Calculated properties

crystal & symmetry & functional & net magnetization [Bohr magnetons per atom] \\
\hline
Cr$_{2}$IrSe$_{5}$ & C2/m, no. 12 & r2SCAN+rVV10 & 0.7 \\